Simulation summary

DFT-HSE06 predicts that Cr$_2$NbW$_2$ (Cm) (remark: doubtful: it includes the strain energy of another functional's geometry) has a mixing enthalpy with respect to C2/m Cr$_3$W$_2$ and C2/m Nb$_3$W$_2$ of 0.986 meV atom⁻¹.